First-principles data

Compound & Case & Functional & Mean length of its Cl-W bonds to the surface (before the kick) [Å] & q$_{Bader}$ of the kicked Cl (before the kick) [e] & Mean Bader charge ⟨q_W⟩ of its bonding partners before the recoil [e] \\
\hline
initially clean W(110) with 1.2 Cl atoms added per nm² & recoil ejection of Cl from the surface, kick along the outward normal to the Cl atom, which has 3 Cl-W bonds to the surface and is outermost, 0.85 nm² cell at 0 K & r²SCAN & 2.56 & -0.60 & 0.10 \\